{"compound": "K2TeI6", "space_group": "P21/c", "method": "r²SCAN+rVV10", "remark": "without LO-TO splitting", "highest Γ-point phonon frequency [cm⁻¹]": 157}
{"compound": "HgC4N2H4Cl2", "space_group": "Imma, no. 74", "method": "r²SCAN+rVV10", "remark": "without LO-TO splitting", "highest Γ-point phonon frequency [cm⁻¹]": 3232}